Calculations on Te on O's site in monoclinic ZrO2 (P21/c) (charge -1, spin 1/2, on the O site with 3 Zr at a mean 2.09 Å, about C1 symmetry, nucleus: Te with 4 Zr at 2.60 to 2.93 Å and 5 O at 2.71 to 2.99 Å, part of the defect, 2.6 Å from the atom with the most spin) with PBEsol on HSE06 geometries (remark: the isotropic part lacks core polarization; in a test radical the isotropic part was over 25% off the all-electron value) yield an isotropic ¹²⁵Te hyperfine coupling a of 56.5 MHz and an axial ¹²⁵Te hyperfine coupling b (A∥ = a + 2b) of 4.01 MHz.